Compound & Symmetry & Functional & Result \\
\hline
Mg4PtSn3 & P4/mmm & r2SCAN meta-GGA & density of states at the Fermi level with spin-orbit coupling 0.36 per eV per atom \\
Ni$_{5}$HfP$_{2}$ & Immm & r2SCAN meta-GGA & density of states at the Fermi level with spin-orbit coupling 0.70 per eV per atom; cohesive energy E$_{c}$ including the spin-orbit interaction 5.10 eV/atom \\
Ru$_{5}$WV$_{2}$ & Pbam & r2SCAN meta-GGA & density of states at the Fermi level with spin-orbit coupling 0.46 per eV per atom; cohesive energy E$_{c}$ including the spin-orbit interaction 6.07 eV/atom \\
GaAu$_{2}$Cu$_{2}$ & C2/c & r2SCAN meta-GGA & density of states at the Fermi level with spin-orbit coupling 0.27 per eV per atom \\
Nb$_{2}$Hf$_{4}$C$_{3}$S$_{3}$ & C2/c & r2SCAN meta-GGA & density of states at the Fermi level with spin-orbit coupling 0.35 per eV per atom; cohesive energy E$_{c}$ including the spin-orbit interaction 7.01 eV/atom \\
Ga$_{2}$AuTi$_{2}$ & P4/mbm & r2SCAN meta-GGA & density of states at the Fermi level with spin-orbit coupling 0.40 per eV per atom \\
Al$_{2}$Au$_{4}$Sr & I4/mmm & r2SCAN meta-GGA & density of states at the Fermi level with spin-orbit coupling 0.31 per eV per atom \\
PtPdFe$_{6}$ & Cmmm & r2SCAN meta-GGA & density of states at the Fermi level with spin-orbit coupling 0.65 per eV per atom \\
IrRuZrY & F$\bar{4}$3m & r2SCAN meta-GGA & density of states at the Fermi level with spin-orbit coupling 0.31 per eV per atom; cohesive energy E$_{c}$ including the spin-orbit interaction 6.25 eV/atom \\
Pa$_{3}$Ce$_{3}$LiS$_{8}$ & R$\bar{3}$m & r2SCAN meta-GGA & density of states at the Fermi level with spin-orbit coupling 0.36 per eV per atom \\
TaFeRhIr & I-4m2 & r2SCAN meta-GGA & density of states at the Fermi level with spin-orbit coupling 0.42 per eV per atom; cohesive energy E$_{c}$ including the spin-orbit interaction 6.43 eV/atom \\
Mg6Pd2Pt & P-3m1 & r2SCAN meta-GGA & density of states at the Fermi level with spin-orbit coupling 0.33 per eV per atom \\
AuPd$_{2}$Nb & Pm & r2SCAN meta-GGA & density of states at the Fermi level with spin-orbit coupling 0.56 per eV per atom \\
Ir$_{3}$U$_{2}$Si$_{5}$ & Ibam & r2SCAN meta-GGA & density of states at the Fermi level with spin-orbit coupling 0.64 per eV per atom \\
Sr2Sn2AsP & P4mm & r²SCAN+rVV10 & density of states at the Fermi level with spin-orbit coupling 0.27 per eV per atom \\
Bi$_{2}$Sr$_{6}$AsSe & P2$_{1}$/c & r²SCAN+rVV10 & density of states at the Fermi level with spin-orbit coupling 0.27 per eV per atom \\
CrTe$_{2}$ & C2/m & r²SCAN+rVV10 & density of states at the Fermi level with spin-orbit coupling 0.29 per eV per atom \\
AlCrPt$_{2}$ & P4/mmm & r2SCAN meta-GGA & density of states at the Fermi level with spin-orbit coupling 0.22 per eV per atom; cohesive energy E$_{c}$ including the spin-orbit interaction 5.06 eV/atom \\
HfPd & Cmcm & r2SCAN meta-GGA & density of states at the Fermi level with spin-orbit coupling 0.58 per eV per atom \\
Sn$_{2}$InNi$_{9}$ & P4/mmm & r2SCAN meta-GGA & density of states at the Fermi level with spin-orbit coupling 0.66 per eV per atom \\
CdAuCa & Pnma & r2SCAN meta-GGA & density of states at the Fermi level with spin-orbit coupling 0.42 per eV per atom \\
Au$_{2}$SrGe$_{2}$ & P4/nmm & r2SCAN meta-GGA & density of states at the Fermi level with spin-orbit coupling 0.34 per eV per atom \\
Al$_{4}$Pt$_{3}$La$_{2}$Si$_{2}$ & Cmmm & r2SCAN meta-GGA & density of states at the Fermi level with spin-orbit coupling 0.45 per eV per atom; cohesive energy E$_{c}$ including the spin-orbit interaction 5.33 eV/atom \\
Pt$_{4}$ScCa$_{2}$Ge$_{3}$ & P$\bar{4}$m2 & r2SCAN meta-GGA & density of states at the Fermi level with spin-orbit coupling 0.55 per eV per atom \\
BaCu6Te6Se & P2 & r2SCAN meta-GGA & density of states at the Fermi level with spin-orbit coupling 0.03 per eV per atom \\
InAu$_{4}$Sr$_{2}$Si$_{3}$ & P$\bar{4}$m2 & r2SCAN meta-GGA & density of states at the Fermi level with spin-orbit coupling 0.36 per eV per atom \\
Pt$_{2}$YLaGe$_{4}$ & Immm & r2SCAN meta-GGA & density of states at the Fermi level with spin-orbit coupling 0.30 per eV per atom \\
Sn$_{3}$Ga$_{2}$Ba & P6/mmm & r2SCAN meta-GGA & density of states at the Fermi level with spin-orbit coupling 0.42 per eV per atom \\
Ni$_{4}$Ge$_{3}$Te & Pmm2 & r2SCAN meta-GGA & density of states at the Fermi level with spin-orbit coupling 0.62 per eV per atom \\
Ga$_{3}$Pt$_{4}$RhLa$_{2}$ & P$\bar{4}$m2 & r2SCAN meta-GGA & density of states at the Fermi level with spin-orbit coupling 0.65 per eV per atom \\
IrRhSrAs$_{2}$ & I$\bar{4}$m2 & r2SCAN meta-GGA & density of states at the Fermi level with spin-orbit coupling 0.43 per eV per atom \\
MgXe$_{2}$ & P4/nmm & r²SCAN+rVV10 & density of states at the Fermi level with spin-orbit coupling 0.19 per eV per atom; cohesive energy E$_{c}$ including the spin-orbit interaction 0.42 eV/atom \\